{"formula": "Cr2Cu2SbS6", "sg": "No. 12", "xc": "r2SCAN", "mean interatomic distance between copper and its 2 nearest neighbouring atoms [Å]": 2.118}